{"compound": "wurtzite AlN", "space_group": "P63mc", "system": "+2.4% biaxial strain in the (0001) plane", "method": "DFT-HSE06", "theoretical band gap [eV]": 4.97, "measured": "unstrained AlN (P63mc): band gap 6.1 eV (direct)"}
{"compound": "trigonal Pd2CuSb", "space_group": "No. 156", "method": "optB88-vdW", "mean atomic volume [A^3/atom]": 17.5}
{"compound": "rocksalt LiBr", "method": "DFT-PBE", "compression modulus [GPa]": 26, "measured": "bulk modulus 24.1 GPa (ultrasonic)"}
{"compound": "fluorite-type SrF2", "system": "3 GPa", "method": "DFT-PBEsol", "length of lattice vector a [angstrom]": 5.685, "ρ_calc [g/cm³]": 4.540, "average distance from each atom to its closest neighbor [angstrom]": 2.462, "shortest F–X distance (X in the first shell) [angstrom]": 2.462, "distance from F to its farthest first-shell neighbor [angstrom]": 2.462, "volumetric strain [%]": -3.701, "measured": "SrF2 (Fm-3m) at ambient pressure: a = 5.8 Å (300 K); SrF2 (fluorite, Fm-3m) at ambient pressure: density 4.277 g/cm³ (from X-ray cell)"}